With r2SCAN+U, we obtain for MnVO3-I an elastic constant (C11) of 316 GPa, an elastic constant (C12) of 150 GPa, an elastic constant (C13) of 109 GPa, an elastic constant (C22) of 256 GPa, an elastic constant (C23) of 102 GPa and an elastic constant (C33) of 236 GPa.
Calculations on ordered CaGa0.5Al3.5 [P4mm] with r2SCAN yield an elastic constant (C11) of 88.4 GPa, an elastic constant (C12) of 46.4 GPa, an elastic constant (C13) of 37.7 GPa, an elastic constant (C33) of 143 GPa, an elastic constant (C44) of 28.8 GPa and an elastic constant (C66) of 29.7 GPa.